Computed values

## beta-Ga2O3 (C2/m), C_i, total spin moment of 0 μB in the 0 charge state and 1 μB in the -1 charge state, with a metastable structure in the 0 charge state
DFT (r2SCAN) results
remark: this method missed its lab check
ε(0/−) − Ev: 2.67 eV
Ec − ε(0/−): 0.35 eV

## α-Al2O3, Pd_i
r²SCAN with HSE06 band edges results
remark: a lower state may be missing; the guest may have taken a host atom's site; less sure for a partly filled d or f shell; an unsure finite-size correction; the host's gap may be too narrow
ε(4+/3+) − Ev: 1.79 eV
Ec − ε(4+/3+): 6.32 eV
ε(3+/2+) − Ev: 2.69 eV
Ec − ε(3+/2+): 5.42 eV

## 3R-MoS2 (R3m), Fe_Mo
r²SCAN+rVV10 with HSE06 band edges results
remark: less sure for a partly filled d or f shell; a charge may not be stable; this method missed its lab check
ε(−/2−) − Ev: 1.15 eV
Ec − ε(−/2−): 0.28 eV

## rutile SnO2 (P42/mnm), W on Sn's site
DD-RSH-CAM results
remark: spin-orbit coupling matters here, and is left out; less sure for a partly filled d or f shell; the host's gap may be too wide
ε(2+/+) − Ev: 2.74 eV
Ec − ε(2+/+): 1.40 eV